DFT results

YScS₃ (No. 62) was studied in HSE06, where its calculated E_g^dir equals 2.95 eV.
Within r²SCAN, the (3 2 1) facet of Be (beryllium) (No. 229) is found to have a workfunction of 4.79 eV. When Be (hcp, P63/mmc) is measured, the work function is 4.98 eV.
Ir₅InGa₄(0 0 1) (No. 123) (alternate slab termination) was studied in r²SCAN, where its E_surf equals 1.94 J m-2.
Within r2SCAN+rVV10, the (001) surface of PoOCl2 (P21/m) is found to have an E_surf of 0.09 J m-2.